## MgZrCo2 in Fm-3m, neutral Mg-on-Zr antisite, 32-atom cell
GGA-PBEsol results
density of states within about 0.4 eV of the Fermi level: 0.624 states/eV per atom

## Sc2Ir5B2Si in No. 127, neutral Sc_Ir center (4-fold site), 40-atom supercell
optB88-vdW results
density of states within about 0.4 eV of the Fermi level: 0.288 states/eV per atom

## Sc6Sb2As3Te in No. 12, neutral v_Sc center (next to 3 As, 1 Sb and 2 Te), 36-atom supercell
GGA-PBEsol results
density of states within about 0.4 eV of the Fermi level: 0.235 states/eV per atom

## θ-TaN, H_N center, 1-in-18 replacement
r2SCAN meta-GGA results
density of states within about 0.4 eV of the Fermi level: 0.206 states/eV per atom

## MoPt2Si3 in No. 26
r2SCAN meta-GGA results
density of states within about 0.4 eV of the Fermi level: 0.195 states/eV per atom

## antiperovskite MgCo3C in Pm-3m, Li substituting for Mg, 1 in 8
HSE03 results
density of states within about 0.4 eV of the Fermi level: 0.217 states/eV per atom
spin polarisation near the Fermi level: -65.51 %
largest spin moment on one atom: 1.963 μB

## W2Cr2CN3 in P-6m2
optB86b-vdW results
density of states within about 0.4 eV of the Fermi level: 0.576 states/eV per atom

## WAl5 in No. 182
GGA-PBEsol results
density of states within about 0.4 eV of the Fermi level: 0.186 states/eV per atom

## BaIr2Ga9 in No. 191
DFT-LDA results
density of states within about 0.4 eV of the Fermi level: 0.215 states/eV per atom

## Mg2Rh4SnGe in P4/mmm, neutral C interstitial, 32-atom cell
optB88-vdW results
density of states within about 0.4 eV of the Fermi level: 0.513 states/eV per atom

## Ti8C4NO3 in R-3m, Si substituting for C (site 1 of 2), 6.25% Si
HSE06 hybrid DFT results
density of states within about 0.4 eV of the Fermi level: 0.302 states/eV per atom

## Li8TaO6 in No. 148, S_O center, with 16.7% sulfur
r2SCAN meta-GGA results
density of states within about 0.4 eV of the Fermi level: 0.249 states/eV per atom

## AgCuIn4 in Fmmm, Zn substituting for Cu, 1 in 4
vdW-DF results
remark: doubtful: the average over energy may be far from the value at the Fermi level itself, and can even change the other way
density of states within about 0.4 eV of the Fermi level: 0.357 states/eV per atom

## NbMnRh6 in No. 123
GGA-PBEsol results
density of states within about 0.4 eV of the Fermi level: 0.933 states/eV per atom
spin polarisation near the Fermi level: 23.97 %
largest spin moment on one atom: 3.173 μB

## Mg4IrPtAl2 in No. 187, Ag_Pt center, 1-in-4 replacement
DFT-LDA results
density of states within about 0.4 eV of the Fermi level: 0.395 states/eV per atom

## TaCr3Al2C2 in No. 156, neutral O_i center, 32-atom supercell
GGA-PBEsol results
remark: doubtful: the average over energy may be far from the value at the Fermi level itself, and can even change the other way
density of states within about 0.4 eV of the Fermi level: 0.706 states/eV per atom

## Sc2Ti3Mn3P4 in No. 25
r2SCAN meta-GGA results
remark: doubtful
density of states within about 0.4 eV of the Fermi level: 0.515 states/eV per atom
spin polarisation near the Fermi level: 0.95 %
largest spin moment on one atom: 3.757 μB

## Hf4Mn2Fe3Co3 in No. 2
BEEF-vdW results
density of states within about 0.4 eV of the Fermi level: 1.112 states/eV per atom
spin polarisation near the Fermi level: -7.88 %
largest spin moment on one atom: 1.863 μB

## Ag10In3SnSb2 in Pm, neutral In-on-Ag antisite (site 3 of 10), 32-atom cell
vdW-DF-cx results
density of states within about 0.4 eV of the Fermi level: 0.326 states/eV per atom

## TaPtSe2Te2 in No. 164
LAK results
density of states within about 0.4 eV of the Fermi level: 0.344 states/eV per atom

## Hf2MnCo3 in No. 194
GGA-PBEsol results
remark: not the ground state
density of states within about 0.4 eV of the Fermi level: 1.187 states/eV per atom
spin polarisation near the Fermi level: 1.30 %
largest spin moment on one atom: 0.563 μB

## Zr3AlO in No. 63
r2SCAN meta-GGA results
density of states within about 0.4 eV of the Fermi level: 0.547 states/eV per atom
shear modulus (Hill average): 79.75 GPa
Young's modulus (Hill average): 202.4 GPa
Poisson's ratio (Hill average): 0.269
longitudinal speed of sound in a polycrystal: 6.436 km/s
transverse speed of sound in a polycrystal: 3.617 km/s

## Ti5In2N3 in R-3m, Ga substituting for In, 1 in 8
DFT-LDA results
density of states within about 0.4 eV of the Fermi level: 0.521 states/eV per atom

## Zr5Ti5Ge6 in Amm2, Al substituting for Ge (site 1 of 4), 1 in 12
GGA-PBEsol results
density of states within about 0.4 eV of the Fermi level: 0.637 states/eV per atom